Computed values

Calculations on W7Sb4Se14 (P-3) with HSE06 yield a calculated least direct gap of 0.94 eV and a calculated band gap with spin-orbit coupling of 0.80 eV.